crystal	symmetry	case	method	shortest Ar–Se separation, defect charge 0 [Å]	shortest Ar–As separation, defect charge -2 [Å]
monoclinic As2Se3	P21/c	interstitial Ar	r²SCAN+rVV10	3.01	2.89